DFT results

| Compound | Space group | System | Functional | Remark | Result |
|---|---|---|---|---|---|
| TaRh | P4/nmm | - | vdW-DF3-opt1 | - | electronic density of states near the Fermi level (within about 0.4 eV) 0.851 states/eV per atom |
| Nb₁₈SeS₁₇ | R3m | - | PBEsol | - | electronic density of states near the Fermi level (within about 0.4 eV) 0.582 states/eV per atom |
| Ir₄Co | I4/m | - | r²SCAN | - | electronic density of states near the Fermi level (within about 0.4 eV) 0.913 states/eV per atom; near-E_F spin polarization -11.34 %; maximum site-projected spin moment 1.979 Bohr magnetons |
| Pu2O2ICl | P4mm | - | PBEsol+U | doubtful | electronic density of states near the Fermi level (within about 0.4 eV) 0.438 states/eV per atom; near-E_F spin polarization 100 % |
| Ca3LaPt8 | P3m1 | neutral Pt vacancy (site 1 of 4), 36-atom cell | r²SCAN | - | electronic density of states near the Fermi level (within about 0.4 eV) 0.515 states/eV per atom |
| Ba₂LaTi₂O₇ | I4/mmm | v_O× defect (site 3 of 3), 24-atom cell | WC | - | electronic density of states near the Fermi level (within about 0.4 eV) 0.384 states/eV per atom |
| NbW2Mo | Fm-3m | Ta substituting for Nb, 12.5% Ta | WC | - | electronic density of states near the Fermi level (within about 0.4 eV) 0.482 states/eV per atom |
| Sn₄As₃S | Cmmm | - | PBEsol | - | electronic density of states near the Fermi level (within about 0.4 eV) 0.417 states/eV per atom |
| Ba₅As₂ | P1̄ | v_As× defect, 28-atom cell | HSE06 | - | electronic density of states near the Fermi level (within about 0.4 eV) 0.797 states/eV per atom |
| Hf₃AuN | Pm3̄m | Au_Hf× defect, 40-atom cell | r²SCAN | - | electronic density of states near the Fermi level (within about 0.4 eV) 0.499 states/eV per atom |
| SrAg5 | F-43m | Zr substituting for Sr, 1 in 4 | r²SCAN | - | electronic density of states near the Fermi level (within about 0.4 eV) 0.441 states/eV per atom |
| MoVS₃Se | P3m1 | Bi_V defect (next to 6 S), 1 in 6 | LDA | - | electronic density of states near the Fermi level (within about 0.4 eV) 0.289 states/eV per atom; near-E_F spin polarization -11.52 %; net magnetic moment of the simulation cell (spin only) 2.416 Bohr magnetons; maximum site-projected spin moment 0.867 Bohr magnetons |
| BaRh₂In₉ | P6/mmm | - | r²SCAN+SOC | - | electronic density of states near the Fermi level (within about 0.4 eV) 0.257 states/eV per atom |
| Ni₂ZrGe₂ | P4/nmm | Al_Ge defect (5-fold site), 1 in 16 | rev-vdW-DF2 | - | electronic density of states near the Fermi level (within about 0.4 eV) 0.547 states/eV per atom |
| Sr₄CaAl₉ | R3̄m | - | v2-sregTM | - | electronic density of states near the Fermi level (within about 0.4 eV) 0.438 states/eV per atom |
| BaPdZnAl | R3m | neutral Zn-on-Al antisite, 32-atom cell | MS1 | - | electronic density of states near the Fermi level (within about 0.4 eV) 0.654 states/eV per atom |
| Mg₈AuAl₂ | Immm | - | rev-vdW-DF2 | - | electronic density of states near the Fermi level (within about 0.4 eV) 0.346 states/eV per atom |
| TiSn2S6 | P-31m | - | LDA | - | electronic density of states near the Fermi level (within about 0.4 eV) 0.295 states/eV per atom; largest normal-mode wavenumber at the simulation cell's Brillouin-zone center 338.9 cm^-1 |
| ordered Sc₂LiAl₀.₅Ga₁.₅ | Amm2 | - | GAM | doubtful: it relaxed to a cell whose proportions differ from the given one's by over 8% | electronic density of states near the Fermi level (within about 0.4 eV) 0.734 states/eV per atom; alloy formation enthalpy from the P4/mbm parent compounds Sc₂LiGa₂ and Sc₂LiAl₂ 2.165 meV/atom |
| Sr₂Pd₃ZnSi₄ | C222 | Ni_Pd defect (4-fold site), 1 in 9 | BEEF-vdW | - | electronic density of states near the Fermi level (within about 0.4 eV) 0.422 states/eV per atom |
| Nb₃MoN₄ | Amm2 | - | SOGGA | - | electronic density of states near the Fermi level (within about 0.4 eV) 0.300 states/eV per atom |
| Ba₃Au₃Ag₂ | Cmcm | - | HSE03 | - | electronic density of states near the Fermi level (within about 0.4 eV) 0.410 states/eV per atom |
| Nb₃Au₂ | I4/mmm | Si_Nb defect (next to 5 Au and 9 Nb), 16.7% Si | PBEsol | - | electronic density of states near the Fermi level (within about 0.4 eV) 0.723 states/eV per atom |
| SnGe₁₁ | R3 | N_Ge defect (site 2 of 7), 1 in 44 | r²SCAN | - | electronic density of states near the Fermi level (within about 0.4 eV) 0.089 states/eV per atom |